SnNaP [P6₃mc, no. 186] | DFT-HSE06 | theoretical Eg (direct) 1.81 eV
(001) AlIr₃Fe₄ surface [P2₁/m, no. 11], slab: large | DFT-r2SCAN | oxygen adsorption energy calculated with the r²SCAN functional -0.13 eV
Ti₂Ge [P-62m, no. 189] | the RPA on formation and cohesion (on r²SCAN's orbitals) (remark: from hcp Ti) | formation energy from exact exchange plus RPA correlation (EXX+RPA) -0.65 eV per atom
ScNa₃Ge₂Se₆ [C2, no. 5] | r²SCAN+rVV10 | crystal density 4.04 g/cm^3 | formation energy with respect to competing phases 23 meV atom⁻¹ | atomisation energy per atom 3.75 eV per atom